First-principles data

Ti2CoIrSb2 (P-4m2) / DFT-PBEsol / energy of mixing from TiCoSb and TiIrSb in the F-43m structure 18.80 meV/atom